- amorphous oxide with a metal composition of In:Ga:Zn = 4:1:1, O atom (bonded to 2 In, 1 Ga and 1 Zn; 3.04 Å from the defect) at an O vacancy holding two H (charge +2; as one H on metal and a hydroxyl; the missing O was bonded to 2 In, 1 Ga and 1 Zn; nearest metals In at 1.6 Å, Ga at 2.4 Å, In at 2.5 Å, Zn at 2.8 Å and In at 3.7 Å): r²SCAN (remark: not checked against measurements; a learned potential made the glass; without the cell's charged background, about 0.2 eV higher per unit of positive charge; with the core hole its sign may differ) initial-state ΔBE(O 1s) vs. the O mean in the defect-free film 0.17 eV, initial-state oxygen 1s core-electron binding energy minus that of the same atom without the defect -0.02 eV
- amorphous In-Ga-Zn oxide (In:Ga:Zn = 5:1:6), O atom (bonded to 2 In and 2 Zn; 2.42 Å from the defect) at an O vacancy (charge +2; the missing O was bonded to 4 In; nearest metals In at 1.7 Å, In at 2.1 Å, In at 2.3 Å, In at 2.5 Å and Zn at 3.2 Å): r²SCAN (remark: not checked against measurements; a learned potential made the glass; includes a lasting rearrangement of the glass; without the cell's charged background, about 0.2 eV higher per unit of positive charge; with the core hole its sign may differ) initial-state ΔBE(O 1s) vs. the O mean in the defect-free film 0.32 eV, initial-state oxygen 1s core-electron binding energy minus that of the same atom without the defect 0.20 eV
- all-amorphous HfO2-on-InGaZnO4 stack, model's only O atom bonded to one Ga, one Hf and one In in the amorphous InGaZnO4 in a stack: PBEsol on HSE06 geometries (remark: atoms' shifts narrowly missed their lab check; one small model of the interface) O 1s initial-state CLS with respect to the average line position in the a-InGaZnO4 interior -0.64 eV
- glassy In2O3, O atom (bonded to 3 In; 2.79 Å from the defect) at an O vacancy holding two H (charge +2; as one H on metal and a hydroxyl; the missing O was bonded to 4 In; nearest metals In at 2.0 Å, In at 2.3 Å, In at 2.4 Å, In at 3.0 Å and In at 3.7 Å): r²SCAN (remark: not checked against measurements; a learned potential made the glass; without the cell's charged background, about 0.2 eV higher per unit of positive charge; with the core hole its sign may differ) initial-state ΔBE(O 1s) vs. the O mean in the defect-free film -0.14 eV, initial-state oxygen 1s core-electron binding energy minus that of the same atom without the defect 0.17 eV
- amorphous oxide with a metal composition of In:Ga:Zn = 4:2:3, O atom (neighbours Ga at 1.89 Å (which has 5 O), Zn at 2.08 Å (5 O), In at 2.10 Å (6 O), In at 2.26 Å (6 O)), quenched structure 4, no defects: r²SCAN (remark: not checked against measurements; a learned potential made the glass) initial-state ΔBE(O 1s) vs. the O mean in the defect-free film -0.42 eV
- glassy InGaZnO4, O atom (bonded to 1 In, 2 Ga and 1 Zn; 2.85 Å from the defect) at interstitial H (charge -1; as H on metal; nearest metals Zn at 1.6 Å, Zn at 1.7 Å, Ga at 2.5 Å, Ga at 2.8 Å and In at 3.5 Å): r²SCAN (remark: not checked against measurements; a learned potential made the glass; usually not the lowest form at this charge; includes a lasting rearrangement of the glass; without the cell's charged background, about 0.2 eV higher per unit of positive charge; with the core hole its sign may differ) initial-state ΔBE(O 1s) vs. the O mean in the defect-free film 0.53 eV, initial-state oxygen 1s core-electron binding energy minus that of the same atom without the defect -0.07 eV
- amorphous In-Ga-Zn oxide (In:Ga:Zn = 1:3:6), O atom (bonded to 2 In and 2 Zn; 3.77 Å from the defect) at an O vacancy holding one H (charge -1; as H on metal; the missing O was bonded to 2 Ga and 2 Zn; nearest metals Ga at 1.3 Å, Zn at 1.8 Å, Zn at 2.0 Å, Zn at 3.1 Å and Ga at 3.6 Å): r²SCAN (remark: not checked against measurements; a learned potential made the glass; metals trap two of the electrons, and in HSE06 such forms are almost never as stable as charge +1; includes a lasting rearrangement of the glass; without the cell's charged background, about 0.2 eV higher per unit of positive charge; with the core hole its sign may differ) initial-state ΔBE(O 1s) vs. the O mean in the defect-free film -0.27 eV, initial-state oxygen 1s core-electron binding energy minus that of the same atom without the defect -0.04 eV
- amorphous oxide of In and Zn in the atomic ratio 1:5, O atom (bonded to 1 In and 3 Zn; 3.46 Å from the defect) at interstitial H (charge -1; as a hydroxyl; nearest metals Zn at 2.4 Å, Zn at 2.5 Å, Zn at 2.5 Å, Zn at 2.6 Å and Zn at 2.7 Å): r²SCAN (remark: not checked against measurements; a learned potential made the glass; metals trap two of the electrons, and in HSE06 such forms are almost never as stable as charge +1; includes a lasting rearrangement of the glass; without the cell's charged background, about 0.2 eV higher per unit of positive charge; with the core hole its sign may differ) initial-state ΔBE(O 1s) vs. the O mean in the defect-free film 0.25 eV, initial-state oxygen 1s core-electron binding energy minus that of the same atom without the defect 0.34 eV
- amorphous oxide of In and Zn in the atomic ratio 2:1, O atom (bonded to 3 In and 1 Zn; to 4 In without the defect; 3.62 Å from the defect) at interstitial H (charge +1; as a hydroxyl; nearest metals Zn at 2.4 Å, In at 2.7 Å, In at 2.7 Å, Zn at 2.8 Å and In at 2.9 Å): r²SCAN (remark: not checked against measurements; a learned potential made the glass; includes a lasting rearrangement of the glass; without the cell's charged background, about 0.2 eV higher per unit of positive charge; with the core hole its sign may differ) initial-state ΔBE(O 1s) vs. the O mean in the defect-free film 0.04 eV, initial-state oxygen 1s core-electron binding energy minus that of the same atom without the defect -0.15 eV
- amorphous oxide with a metal composition of In:Ga:Zn = 1:1:4, O atom (bonded to 2 In and 2 Zn; 3.29 Å from the defect) at an O vacancy holding one H (charge -1; as H on metal; the missing O was bonded to 1 In and 3 Zn; nearest metals Ga at 1.5 Å, In at 1.8 Å, Zn at 2.5 Å, Zn at 2.6 Å and Zn at 3.3 Å): r²SCAN (remark: not checked against measurements; a learned potential made the glass; metals trap two of the electrons, and in HSE06 such forms are almost never as stable as charge +1; without the cell's charged background, about 0.2 eV higher per unit of positive charge; with the core hole its sign may differ) initial-state ΔBE(O 1s) vs. the O mean in the defect-free film -0.12 eV, initial-state oxygen 1s core-electron binding energy minus that of the same atom without the defect -0.15 eV
- amorphous In-Ga-Zn oxide (In:Ga:Zn = 5:1:3), O atom (bonded to 2 In, 1 Ga and 1 Zn; to 3 In and 1 Ga without the defect; 3.68 Å from the defect) at an O vacancy holding two H (charge +2; as one H on metal and a hydroxyl; the missing O was bonded to 3 In and 1 Zn; nearest metals In at 2.1 Å, In at 2.1 Å, In at 2.6 Å, Zn at 2.7 Å and In at 3.6 Å): r²SCAN (remark: not checked against measurements; a learned potential made the glass; includes a lasting rearrangement of the glass; without the cell's charged background, about 0.2 eV higher per unit of positive charge; with the core hole its sign may differ) initial-state ΔBE(O 1s) vs. the O mean in the defect-free film -0.18 eV, initial-state oxygen 1s core-electron binding energy minus that of the same atom without the defect 0.04 eV
- glassy Ga2O3, O atom (bonded to 3 Ga; 3.72 Å from the defect) at interstitial H (charge -1; as a hydroxyl; nearest metals Ga at 2.4 Å, Ga at 2.4 Å, Ga at 2.8 Å, Ga at 3.2 Å and Ga at 3.4 Å): r²SCAN (remark: not checked against measurements; a learned potential made the glass; metals trap two of the electrons, and in HSE06 such forms are almost never as stable as charge +1; includes a lasting rearrangement of the glass; without the cell's charged background, about 0.2 eV higher per unit of positive charge; with the core hole its sign may differ) initial-state ΔBE(O 1s) vs. the O mean in the defect-free film -0.62 eV, initial-state oxygen 1s core-electron binding energy minus that of the same atom without the defect -0.10 eV
- amorphous oxide with a metal composition of In:Ga:Zn = 2:1:1, O atom (neighbours In at 2.08 Å (which has 5 O), In at 2.16 Å (6 O), In at 2.19 Å (6 O); 2.93 Å from the defect) at an O vacancy holding one H (charge -1; as H on metal; the missing O was bonded to 1 In and 2 Ga; nearest metals Ga at 1.8 Å, In at 2.1 Å, Ga at 2.7 Å, In at 3.2 Å and Zn at 3.3 Å): r²SCAN (remark: not checked against measurements; a learned potential made the glass; it may ionize in a larger cell; metals trap two of the electrons, and in HSE06 such forms are almost never as stable as charge +1; includes a lasting rearrangement of the glass; without the cell's charged background, about 0.2 eV higher per unit of positive charge; with the core hole its sign may differ) initial-state ΔBE(O 1s) vs. the O mean in the defect-free film -0.64 eV, initial-state oxygen 1s core-electron binding energy minus that of the same atom without the defect -0.82 eV
- amorphous oxide with a metal composition of In:Ga:Zn = 3:1:1, O atom (bonded to 4 In; 3.12 Å from the defect) at interstitial H (charge -1; as a hydroxyl; nearest metals In at 2.5 Å, Zn at 2.7 Å, In at 2.7 Å, In at 2.8 Å and Zn at 3.1 Å): r²SCAN (remark: not checked against measurements; a learned potential made the glass; it may ionize in a larger cell; metals trap two of the electrons, and in HSE06 such forms are almost never as stable as charge +1; without the cell's charged background, about 0.2 eV higher per unit of positive charge; with the core hole its sign may differ) initial-state ΔBE(O 1s) vs. the O mean in the defect-free film -0.07 eV, initial-state oxygen 1s core-electron binding energy minus that of the same atom without the defect 0.03 eV
- amorphous oxide with a metal composition of In:Ga:Zn = 3:1:2, O atom (bonded to 2 In and 1 Ga; 3.41 Å from the defect) at interstitial H (charge -1; as a hydroxyl; nearest metals Ga at 2.4 Å, In at 2.6 Å, In at 2.7 Å, Zn at 3.3 Å and In at 3.6 Å): r²SCAN (remark: not checked against measurements; a learned potential made the glass; it may ionize in a larger cell; metals trap two of the electrons, and in HSE06 such forms are almost never as stable as charge +1; without the cell's charged background, about 0.2 eV higher per unit of positive charge; with the core hole its sign may differ) initial-state ΔBE(O 1s) vs. the O mean in the defect-free film -0.30 eV, initial-state oxygen 1s core-electron binding energy minus that of the same atom without the defect 0.01 eV
- amorphous oxide of In and Ga in the atomic ratio 3:1, O atom (bonded to 4 In and 1 Ga; 2.63 Å from the defect) at interstitial H (charge -1; as H on metal; nearest metals Ga at 1.7 Å, In at 1.7 Å, Ga at 2.6 Å, In at 2.9 Å and In at 3.4 Å): r²SCAN (remark: not checked against measurements; a learned potential made the glass; usually not the lowest form at this charge; includes a lasting rearrangement of the glass; without the cell's charged background, about 0.2 eV higher per unit of positive charge; with the core hole its sign may differ) initial-state ΔBE(O 1s) vs. the O mean in the defect-free film 0.17 eV, initial-state oxygen 1s core-electron binding energy minus that of the same atom without the defect 0.12 eV